[LDA] Ta3Mo2 (I4/mmm), substitutional lead on the molybdenum site (Pb(Mo)), 1-in-10 replacement (remark: doubtful: it includes the strain energy of another functional's geometry): energy of substitution = 1.88 eV
[GGA-PBEsol] Zn2Si2As3Sb (C2), substitutional tin on the antimony site (Sn(Sb)), 1-in-4 replacement: energy of substitution = 0.74 eV
[HSE] KBrF4 (I4/mcm), substitutional sodium on the potassium site (Na(K)), 1-in-4 replacement: energy of substitution = 0.59 eV
[WC] hexagonal perovskite Ba3CaRu2O9, substitutional chlorine on the oxygen site (Cl(O)) (next to 1 Ru), 1-in-18 replacement (remark: not the ground state; doubtful: it includes the strain energy of another functional's geometry): energy of substitution = 1.23 eV
[MACE-MPA-0 (machine-learned potential)] YPdZn4 (F-43m), Zr substituting for Y, 1 in 4: energy of substitution = 0.68 eV
[GGA-PBEsol] MgScRhZn (F-43m), substitutional platinum on the rhodium site (Pt(Rh)), 1-in-8 replacement: energy of substitution = -0.93 eV
[TM] TiS (P63/mmc), Ag substituting for Ti, 1 in 18 (remark: doubtful: it includes the strain energy of another functional's geometry): energy of substitution = 3.58 eV
[GGA-PBEsol] Ga2SbS4 (I4/m), substitutional germanium on the antimony site (Ge(Sb)), 1-in-4 replacement: energy of substitution = 0.10 eV
[r²SCAN+rVV10] antiperovskite Sr3SnO, substitutional silicon on the tin site (Si(Sn)), 1-in-7 replacement: energy of substitution = 1.18 eV
[rVV10] LaCu4In (F-43m), substitutional strontium on the lanthanum site (Sr(La)), 1-in-4 replacement (remark: doubtful: it includes the strain energy of another functional's geometry): energy of substitution = 0.71 eV
[GGA-PBEsol] L12 NbRu3, substitutional palladium on the ruthenium site (Pd(Ru)), 1-in-24 replacement: energy of substitution = -0.48 eV
[r²SCAN] HfAlC2 (P4/mmm), Sn substituting for Al, 1 in 8: energy of substitution = 1.62 eV
[GGA-PBEsol] In5Al2P7 (P1), Ga substituting for In (site 3 of 5), 1 in 10: energy of substitution = -0.35 eV
[GGA-PBEsol] Hf2RuRh (Fm-3m), substitutional silver on the rhodium site (Ag(Rh)), 1-in-8 replacement: energy of substitution = 1.90 eV
[r²SCAN+rVV10] SnZnCrSe4 (Imma), substitutional gold on the tin site (Au(Sn)), 1-in-4 replacement (remark: doubtful: it includes the strain energy of another functional's geometry): energy of substitution = 1.16 eV
[BEEF-vdW] In6Al2P5As3 (P1), N substituting for P (site 3 of 5), 1 in 10 (remark: doubtful: it includes the strain energy of another functional's geometry): energy of substitution = 1.31 eV